Computed values

When InSnSbO6 [P312] is calculated with DFT-HSE06, the calculated bandgap is 3.1 eV. We ran DFT-r2SCAN on LaCuSi [P-6m2] and found that its calculated bandgap is 0.0 eV. When selenium diiodide [P4/mmm] is calculated with r2SCAN+rVV10, the E_f is 0.2 eV atom⁻¹. We ran DFT-r2SCAN on La2C2I [Pnma] and found that its net spin moment is 0.0 μB/atom.